| crystal | system | theory | remark | result |
|---|---|---|---|---|
| amorphous In-Ga-Zn oxide (In:Ga:Zn = 4:2:3) | O atom (bonded to 3 In and 1 Zn; 2.64 Å from the defect) at an O vacancy holding one H (charge -1; as H on metal; the missing O was bonded to 3 In; nearest metals In at 1.7 Å, In at 2.1 Å, In at 2.3 Å, Ga at 3.0 Å and Zn at 3.1 Å) | DFT-r2SCAN | such values missed their lab check; a learned potential made the glass; it may ionize in a larger cell; metals trap two of the electrons, and in HSE06 such forms are almost never as stable as charge +1 | C_Q(¹⁷O) -2.03 MHz; asymmetry parameter of the nuclear quadrupole interaction 0.79 |
| gaseous WCl5(OH)⁻ | doublet, anion of: pentachloro(hydroxo)tungsten | ωB97X-D3(BJ) | - | vibrational zero-point energy 0.536 eV; lowest harmonic vibrational wavenumber 86 1/cm; highest harmonic frequency 3875 1/cm |
| Si₀.₅Ge₀.₅(100)-(2×1) surface with one Cl on each dimer atom, after F has replaced 0.8 Cl per nm² | reaction Cl(surface) + 1/2 F2(g) → F(surface) + 1/2 Cl2(g), cell area 1.23 nm² | HSE06//r²SCAN+rVV10 | r2SCAN+rVV10 missed its lab check on metals; one random arrangement of the alloy | coverage-averaged reaction energy, 0 → this coverage -2.13 eV |
| the gas-phase dissociation NbO2(OH)⁻ → NbO2⁻ + OH | - | ωB97M-V//ωB97X-D3(BJ) | not checked against measurements; spin-contaminated | ΔE_diss(0 K) 5.24 eV |